First-principles data

Task: estimate the vdW-DF2 result for RbMg4Sb3 (rubidium magnesium antimonide) in P4/mmm.
Answer: cell volume per atom 33 Å^3/atom

Q: What does r2SCAN give for ScAg2Al3 in P6/mmm (on the lattice of ScCu2Al3) (remark: without LO-TO splitting)?
A: The top zone-centre optical mode is 547 cm^-1.

Task: estimate the PET-MAD-S 1.6 (machine-learned potential) result for LaCuSb2 (lanthanum copper antimonide) in P4/nmm (remark: without LO-TO splitting).
Answer: top zone-centre optical mode 162 cm^-1

Task: estimate the MACE-MPA-0+D3(BJ) (machine-learned potential) result for LiAgIn2Se2S2 in C2.
Answer: cell volume per atom 25 Å^3/atom